Within PBEsol + spin-orbit coupling, Zn2AuRhBa4 (space group P-6m2) is found to have a superconducting transition temperature for μ* = 0.10 of 0.00 K and a superconducting transition temperature for μ* = 0.16 of 0.00 K. Within r2SCAN+U, LiCaUF8 (space group I-4) (remark: without LO-TO splitting) is found to have a highest optical phonon frequency at Γ of 546 cm-1.